compound & system & method & remark & overall free-energy barrier ΔG‡ (25 °C, largest climb from the reactants or any earlier minimum) [kJ/mol] & log10 of the pseudo-first-order Eyring rate constant per bond in s⁻¹ at 25 °C and 1 mol/L etchant \\
\hline
scission of the Si-N bond of Si(NH$_2$)(OH)$_2$-N(SiH$_3$)$_2$ (a Si3N4 model cluster) by OH⁻ in aqueous solution & with 3 extra explicit water molecules and 1 M etchant, via an associative route & PBE0-D3(BJ)/SMD//B3LYP-D4 & this method missed its lab check; ωB97M-V's Si-N barriers are far below those from measured etch rates & 52.9 & 3.5 \\